{"compound": "Rh5CuIn4", "space_group": "P4/mmm", "method": "r2SCAN", "spectral extent of optical hyperbolicity [eV]": 0.00, "average interband dielectric loss factor ε″ over the 800–2500 nm band": 33}